{"formula": "N on O's site with added H near the interface of amorphous Al2O3 on amorphous InGa3Zn2O8", "case": "6.3 Å into the amorphous InGa3Zn2O8 from interface 1", "xc": "DFT-r2SCAN", "remark": "one site in one model; includes a wider rearrangement of the stack; an unsure charge correction; not checked against measurements", "binding energy (positive if bound) relative to interstitial H 5.5 Å into the amorphous InGa3Zn2O8 (Fermi level at the CBM of amorphous InGa3Zn2O8) [eV]": 0.06}